Crystal; Space group; Theory; Calculated smallest direct gap [eV]
Cu3TaS2Te2; Cmm2; PBEsol; 1.628